First-principles data

## Ruddlesden-Popper Ba2SnO4 (I4/mmm, no. 139), mobile electrons
r2SCAN + spin-orbit coupling results
300 K Seebeck coefficient when doped to 1e+18 carriers per cubic centimeter: -376 μV K⁻¹
300 K Seebeck coefficient when doped to 1e+19 carriers per cubic centimeter: -188 μV K⁻¹
300 K Seebeck coefficient when doped to 1e+20 carriers per cubic centimeter: -57 μV K⁻¹

## orthorhombic HgZnS2 (Pmn21, no. 31), p-type carriers
r2SCAN + spin-orbit coupling results
remark: The undoped crystal's own electrons and holes change the coefficient by 10 μV/K or more up to 10¹⁸ per cm³ at 900 K, and the second set's often at heavier doping and lower temperature too. Those values hang on the gap, and on giving electrons and holes the same relaxation time. r2SCAN usually makes a gap too narrow. HSE06 gives these bands a gap of 1.48 eV
300 K Seebeck coefficient when doped to 1e+18 carriers per cubic centimeter: 539 μV K⁻¹
300 K Seebeck coefficient when doped to 1e+19 carriers per cubic centimeter: 341 μV K⁻¹
300 K Seebeck coefficient when doped to 1e+20 carriers per cubic centimeter: 150 μV K⁻¹
300 K Seebeck coefficient when doped to 1e+21 carriers per cubic centimeter: 49 μV K⁻¹

## rock salt SrPo, p-type carriers
r2SCAN + spin-orbit coupling results
300 K Seebeck coefficient when doped to 1e+18 carriers per cubic centimeter: 418 μV K⁻¹
300 K Seebeck coefficient when doped to 1e+19 carriers per cubic centimeter: 227 μV K⁻¹
300 K Seebeck coefficient when doped to 1e+20 carriers per cubic centimeter: 78 μV K⁻¹
300 K Seebeck coefficient when doped to 1e+21 carriers per cubic centimeter: 22 μV K⁻¹

## orthorhombic AgInSe2, p-type carriers
HSE06 + spin-orbit coupling results
300 K Seebeck coefficient when doped to 1e+18 carriers per cubic centimeter: 457 μV K⁻¹
300 K Seebeck coefficient when doped to 1e+19 carriers per cubic centimeter: 269 μV K⁻¹
300 K Seebeck coefficient when doped to 1e+20 carriers per cubic centimeter: 126 μV K⁻¹
300 K Seebeck coefficient when doped to 1e+21 carriers per cubic centimeter: 42 μV K⁻¹